| formula | space group | system | method | remark | result |
|---|---|---|---|---|---|
| monoclinic zirconium dioxide | - | Hᵢ defect, charge -1, atom: O with 4 Zr at 2.10 to 2.32 Å, 2.2 Å from the defect | r²SCAN | - | ground-state Bader charge of O -1.34 e; shift in the QTAIM atomic charge of O from its value in the defect-free crystal 0.02 e |
| α-cristobalite SiO2(101) with 4.9 single silanols per nm² | - | surface O atom (bonded to Si, and to W of the adsorbate; 0.1 Å above the adsorbate-free surface's top heavy atom) beside the adsorbed product of the step O-WF5* + NH3 → O-WF4(NH2)* + HF (earlier: WF6 binds at O-H and loses F as HF), coverage 0.61 per nm² | r2SCAN on r2SCAN+rVV10 geometries | the product may have lower forms | ground-state Bader charge of O -1.28 e; atoms-in-molecules (AIM) charge on O with the core vacancy present and its charge counted -0.78 e |
| a-Al₂O₃ with OH coverage of 7.2 nm⁻² | - | surface O atom (bonded to O and 2 Al; 1.9 Å below the adsorbate-free surface's top heavy atom) beside reacted XeF2 (split into Xe (with no bond to the surface) and 2 × F (on Al)), coverage = 0.90/nm2 | r2SCAN on r2SCAN+rVV10 geometries | one small patch, and a learned potential made the glass; the surface is metastable, as it has a lower form; other products may be lower | ground-state Bader charge of O -0.81 e |
| amorphous HfO2 with 6.7 OH per nm² | - | surface O atom (bonded to H and 2 Hf, and to Si of the adsorbate; 1.8 Å below the adsorbate-free surface's top heavy atom) beside intact adsorbed Si(OEt)4, coverage 0.84 per nm² | r2SCAN on r2SCAN+rVV10 geometries | one small patch, and a learned potential made the glass; a bond of the surface opens | ground-state Bader charge of O -1.40 e; atoms-in-molecules (AIM) charge on O with the core vacancy present and its charge counted -0.92 e |
| rutile tin dioxide | P4₂/mnm | Sb_Sn–N_O complex, net charge 0 e | r²SCAN | - | average Bader charge of 2 O atoms 3.2 Å from the defect center -1.29 e; average Bader charge of 2 O atoms 3.3 Å from the defect center -1.29 e; average Bader charge of 2 O atoms 3.9 Å from the defect center -1.29 e; Sn Bader charge (one atom, 4.1 Å from the defect center) 2.57 e |
| InGaZnO₄ (IGZO) | P2/m | Oᵢ–Al_Zn complex, Ga and Zn ordered in rows, charge +1, on the O site with 2 Ga at 1.89 to 1.90 Å and 2 Zn at 1.99 to 2.34 Å, atom: O with 1 O at 1.46 Å, 1 Ga at 1.87 Å and 1 Al at 1.91 Å, part of the defect | r²SCAN | - | ground-state Bader charge of O -0.78 e |
| clean Mo(110) | - | O atom (in C4H10AlO; bonded to C and Al, and to 2 Mo of the surface) of reacted AlMe2(OiPr) (split into C4H10AlO (on Mo) and CH3 (on Mo)), coverage = 0.89/nm2 | r2SCAN on r2SCAN+rVV10 geometries | other products may be lower | ground-state Bader charge of O -1.35 e; atoms-in-molecules (AIM) charge on O with the core vacancy present and its charge counted -0.84 e; gain in QTAIM electron population of the adsorbate due to the core hole (exaggerates the charge transfer) 0.63 |
| sinoite (disilicon dinitride oxide) | - | Hᵢ–Hᵢ complex, charge 0, atom: O with 2 Si at 1.62 Å, 2.3 Å from the defect | r²SCAN | - | ground-state Bader charge of O -1.64 e; shift in the QTAIM atomic charge of O from its value in the defect-free crystal 0.00 e |
| β-gallium(III) oxide | C2/m | Ti_Ga defect, q = +1, 6-fold coordinated Ga site, host Ga–O bond lengths 1.94–2.08 Å | r²SCAN | - | O Bader charge (one atom, 3.3 Å from the defect center) -1.30 e; Ga Bader charge (one atom, 3.4 Å from the defect center) 1.91 e |
| TiSi₂ (titanium disilicide) | Cmcm | O hopping between interstitial positions, top of the minimum-energy path for diffusion along [001], 3 Si and 1 Ti in the coordination shell of O | r²SCAN | - | O Bader charge -1.75 e; O Bader volume 10.3 Å^3 |
| clean Ru(0001) | - | O atom (bonded to H and C) of intact adsorbed tBuCOOH, coverage = 0.99/nm2 | r2SCAN on r2SCAN+rVV10 geometries | - | ground-state Bader charge of O -1.22 e; atoms-in-molecules (AIM) charge on O with the core vacancy present and its charge counted -0.81 e; gain in QTAIM electron population of the adsorbate due to the core hole (exaggerates the charge transfer) 0.62 |
| rutile GeO2 | P42/mnm | As on Ge's site next to a vacancy of O, charge +1, atom: O with 1 As at 1.90 Å and 2 Ge at 1.90 to 1.97 Å, 1.9 Å from the defect | r²SCAN | - | ground-state Bader charge of O -1.22 e; shift in the QTAIM atomic charge of O from its value in the defect-free crystal 0.07 e |